Simulation summary

According to r2SCAN, a (010)-oriented AlGaInP<sub>3</sub> surface (Cc) (17.8 Å film) has an electron affinity of 3.98 eV. According to GAM, a (101)-oriented Nb<sub>8</sub>Ru surface (I4/mmm) (12.3 Å film) (remark: doubtful: it includes the strain energy of another functional's geometry) has a surface energy of 3.10 J/m2. At the HSE06 level, rhombohedral Sb2Te3 (R-3m) shows a calculated widest gap near the Fermi level of 0.528 eV and a calculated gap between filled and empty levels of 0.528 eV. Experiment gives it a band gap of 0.3 eV (tetradymite, 298 K). According to HISS+SOC, AsBiCa<sub>2</sub>Cd (Cmc2<sub>1</sub>) has a calculated smallest direct gap of 0.754 eV.